| crystal | system | functional | remark | final-state (screening) part of the Zn 2p3/2 shift (relative to the substrate's own line) [eV] |
|---|---|---|---|---|
| hydroxylated (0001) surface of wurtzite ZnO with 5.6 bridging OH groups per nm² | surface Zn atom (bonded to 3 O, and to O of the adsorbate; 1.3 Å below the adsorbate-free surface's top heavy atom; one of 2 alike) beside the adsorbed product of the step OH* + tBuOH → OtBu* + H2O, at a coverage of 0.92/nm² | r²SCAN ΔSCF on r²SCAN+rVV10 geometries | the slab has an unscreened polarization field; the product may have lower forms | 0.07 |